DFT results

Task: estimate the r²SCAN+D3(BJ) result for the point defect P_S (site 3 of 3) in Pt2S3 (space group C2/m) (1-in-18 replacement) (remark: doubtful).
Answer: substitutional energy 0.19 eV

Task: estimate the LDA result for the point defect Sn_Al in Mg3ZnAl3 (space group P6_3/m) (1-in-12 replacement) (remark: doubtful: it includes the strain energy of another functional's geometry).
Answer: substitutional energy 0.21 eV

Q: What does LDA give for In substituting for Cd (next to 2 S and 2 Se) in Cd5ZnS4Se2 (space group Pmm2) (1 in 20) (remark: doubtful: it includes the strain energy of another functional's geometry)?
A: The substitutional energy is 0.61 eV.

Task: estimate the PBEsol result for the point defect Sc_Hf in HfNiCuIn (space group P-3m1) (1-in-8 replacement).
Answer: substitutional energy -0.28 eV

Task: estimate the BLYP+D3 result for the point defect Sr_Ba in BaZnP2O7 (space group P-1) (1-in-4 replacement) (remark: doubtful: it includes the strain energy of another functional's geometry).
Answer: substitutional energy 0.06 eV

Task: estimate the r²SCAN+SOC result for Zr substituting for Nb (3-fold site) in HfNb2WC3 (space group R3m) (1 in 14).
Answer: substitutional energy 0.02 eV

Task: estimate the r²SCAN+SOC result for the point defect Zr_Hf in HfTi5AlC3 (space group R3m) (1-in-4 replacement) (remark: doubtful: it includes the strain energy of another functional's geometry).
Answer: substitutional energy 0.01 eV

Task: estimate the vdW-DF2 result for the point defect Cu_Cd in Ca2CdAsSb (space group Cmc2_1) (1-in-6 replacement) (remark: doubtful).
Answer: substitutional energy 0.54 eV

Task: estimate the r²SCAN result for the point defect As_Te in BeCu2SnTe4 (space group I-4) (1-in-16 replacement).
Answer: substitutional energy 0.59 eV

Task: estimate the SevenNet-l3i5 (machine-learned potential) result for Zr substituting for Gd in Gd2Ti2O7 (space group Fd-3m) (1 in 8).
Answer: substitutional energy 0.98 eV

Q: What does rVV10 give for the point defect Br_Ag in AgC4N3 (space group Ima2) (1-in-4 replacement)?
A: The substitutional energy is 0.94 eV.

Task: estimate the r²SCAN result for the point defect Al_In in InFeB2O6 (space group R-3) (1-in-4 replacement) (remark: not the ground state).
Answer: substitutional energy -2.76 eV

Q: What does PET-MAD-S 1.6 (machine-learned potential) give for the point defect Cl_H (site 1 of 3) in FrRb4H5 (space group Immm) (1-in-15 replacement)?
A: The substitutional energy is -3.91 eV.

Q: What does WC give for the point defect Pd_Al (site 1 of 2) in D022 VAl3 (space group I4/mmm) (1-in-27 replacement) (remark: doubtful: it includes the strain energy of another functional's geometry)?
A: The substitutional energy is 0.13 eV.

Q: What does PBEsol give for the point defect B_Si (site 4 of 8) in GeSi2 (space group Pm) (1-in-16 replacement) (remark: doubtful)?
A: The substitutional energy is 0.82 eV.

Task: estimate the SCAN+rVV10 result for the point defect Bi_Ge in alpha-quartz GeO2 (1-in-9 replacement) (remark: doubtful: it includes the strain energy of another functional's geometry).
Answer: substitutional energy 4.03 eV